Calculated properties

crystal & system & theory & remark & result \\
\hline
gaseous SiH(NH2)3⁺ & doublet, cation of: triaminosilane & ωB97X-D3(BJ) & - & central atom–ligand distance d(Si–H) 1.463 angstrom; minimum Si–N distance between central atom and ligand 1.666 angstrom; center-to-ligand d_max(Si–N) 1.754 angstrom; smallest hydrogen–silicon–nitrogen angle 110 °; max. bond angle H-Si-N 115 °; min ∠N-Si-N 89 ° \\
transition state of the gas-phase oxidative addition Rh(Me-amd)(CO)2 + SiH4 → RhH(Me-amd)(SiH3)(CO)2 & singlet path; Me-amd: N,N'-dimethylacetamidinate & ωB97X-D3(BJ) & - & d(Si–H) of the breaking bond 1.64 angstrom; Mayer bond order of the breaking Si–H bond 0.61; Rh-Si distance (forming bond) 2.58 angstrom; Mayer bond order of the forming Rh-Si bond 0.45; Rh-H distance (forming bond) 1.71 angstrom; Mayer bond order of the forming Rh-H bond 0.38 \\
second transition state in the aqueous oxidation of the Si-H bond of SiH2(SiH3)-H (a cluster model of silicon) by HO2⁻ & 3 further explicit waters, etchant at 1 mol/L, multistep oxidation; at this point: H-O forms, Si-H breaks, O-O breaks and H transfer & B3LYP-D4/C-PCM & - & interatomic distance r(Si-H) for the bond to the departing group 1.629 angstrom; absolute value of the imaginary frequency 668 cm⁻¹ \\
an intermediate of the gas-phase insertion SiH2Cl2 + SiH2 → SiH3SiHCl2 & singlet, with both the old and the new bonds, off the path & ωB97X-D3(BJ) & - & distance between the Si and H atoms whose bond is broken in the reaction 1.87 angstrom; Mayer bond order of the Si–H bond broken in the reaction 0.28; interatomic distance for the Si-Si bond made in the reaction 2.39 angstrom; MBO(Si–Si) for the bond made in the reaction 0.68; distance between the Si and H atoms that become bonded in the reaction 1.55 angstrom; Mayer bond index of the Si-H bond that the reaction creates 0.67 \\
gaseous SiHEt⁺ & doublet, cation of: ethylhydridosilicon & ωB97X-D3(BJ) & - & central atom–ligand distance d(Si–H) 1.486 angstrom; central atom–ligand distance d(Si–C) 1.815 angstrom; bond angle ∠(C–Si–H) 118 ° \\
abstraction SiH₄(g) + Cl(g) → SiH₃(g) + HCl(g) & - & ωB97X-D3(BJ) & - & distance between the Si and H atoms of the reacting bond in the first reactant 1.48 angstrom; Mayer bond order of the reacting Si-H bond in the first reactant 0.96; Si partial charge in the first reactant (Hirshfeld scheme) 0.29 e \\
intermediate in the aqueous cleavage of the Si-H bond of SiHF2-H by water & 3 further explicit waters, in pure water, associative path; at this point: adduct & B3LYP-D4/C-PCM & a structure keeps a stray imaginary mode & interatomic distance r(Si-H) for the bond to the departing group 1.483 angstrom; Si–O bond distance (new bond) 1.709 angstrom; ∠(new ligand–central atom–leaving group) 118 ° \\
the first transition state in the aqueous cleavage of the Si-H bond of SiH2(SiH3)-H (a cluster model of silicon) by F⁻ & 3 further explicit waters, etchant at 1 mol/L, associative path; at this point: Si-F forms & B3LYP-D4/C-PCM & - & interatomic distance r(Si-H) for the bond to the departing group 1.486 angstrom; absolute value of the imaginary frequency 86 cm⁻¹; Si-F distance (forming bond) 2.128 angstrom; entering group–reaction centre–leaving group angle 82 ° \\
second transition state in the aqueous cleavage of the Si-H bond of Si(GeH3)(SiH3)(OH)-H (a cluster model of SiGe) by HF & 3 further explicit waters, etchant at 1 mol/L, associative path; at this point: Si-H breaks and H transfer & B3LYP-D4/C-PCM & - & interatomic distance r(Si-H) for the bond to the departing group 1.805 angstrom; absolute value of the imaginary frequency 966 cm⁻¹ \\
intermediate in the aqueous oxidation of the Si-H bond of Si(GeH3)F2-H (a cluster model of SiGe) by peracetic acid & 3 further explicit waters, etchant at 1 mol/L, multistep oxidation; at this point: adduct & B3LYP-D4/C-PCM & - & interatomic distance r(Si-H) for the bond to the departing group 1.484 angstrom; Si–O bond distance (new bond) 1.879 angstrom; ∠(new ligand–central atom–leaving group) 81 ° \\
the intermediate in the aqueous oxidation of the Si-H bond of Si(SiH3)(CH3)(OH)-H (a cluster model of silicon with carbon) by HO2⁻ & 3 further explicit waters, etchant at 1 mol/L, multistep oxidation; at this point: adduct & B3LYP-D4/C-PCM & - & interatomic distance r(Si-H) for the bond to the departing group 1.496 angstrom \\
gas-phase oxidative addition Ru(chd)(CO)2 + SiH2Cl2 → RuH(SiHCl2)(chd)(CO)2 & chd: 1,3-cyclohexadiene & ωB97X-D3(BJ) & a species has a lower, rearranged form; the bond is only partly broken in the product & r(Si···H) in the product (cleaved bond) 1.93 angstrom; residual Si···H Mayer bond order in the product after cleavage of that bond 0.30; length of the newly formed Ru–Si bond in the product 2.35 angstrom; Mayer bond order between the newly bonded Ru and Si atoms in the product 0.79; length of the newly formed Ru–H bond in the product 1.63 angstrom; Mayer bond order between the newly bonded Ru and H atoms in the product 0.59 \\
the transition state of the gas-phase silylation SiHCl3 + SiHCl3 → Si2Cl6 + H2 & singlet path & ωB97X-D3(BJ) & - & Si-H distance (shorter breaking bond) 1.68 Å; Si-H Mayer bond order (shorter breaking bond) 0.45; Si-H distance (longer breaking bond) 1.92 Å; Si-H Mayer bond order (longer breaking bond) 0.20; Si···Si distance (forming bond) 2.58 angstrom; Mayer bond order for the newly forming silicon–silicon bond 0.60 \\
first intermediate in the aqueous cleavage of the Si-H bond of SiH(SiH3)2-H (a cluster model of silicon) by OH⁻ & 3 further explicit waters, etchant at 1 mol/L, associative path; at this point: adduct & B3LYP-D4/C-PCM & - & interatomic distance r(Si-H) for the bond to the departing group 1.497 angstrom; Si–O bond distance (new bond) 1.910 angstrom; ∠(new ligand–central atom–leaving group) 85 ° \\
reactant complex of the gas-phase oxidative addition MoCp(CO)(NO) + SiH2Cl2 → MoH(SiHCl2)Cp(CO)(NO) & in the singlet electronic state & ωB97X-D3(BJ) & - & distance between the Si and H atoms whose bond is broken in the reaction 1.48 angstrom; Mayer bond order of the Si–H bond broken in the reaction 0.95; distance between the Mo and Si atoms that become bonded in the reaction 2.58 angstrom; Mayer bond index of the Mo-Si bond that the reaction creates 0.72; distance between the Mo and H atoms that become bonded in the reaction 3.45 angstrom; Mayer bond index of the Mo-H bond that the reaction creates 0.00 \\
intermediate in the aqueous oxidation of the Si-H bond of Si(OSiH3)3-H (a cluster model of silicon's native oxide) by H2O2 with HCl & 3 further explicit waters, etchant at 1 mol/L, its parts already together, multistep oxidation; at this point: adduct & B3LYP-D4/C-PCM & - & interatomic distance r(Si-H) for the bond to the departing group 1.484 angstrom \\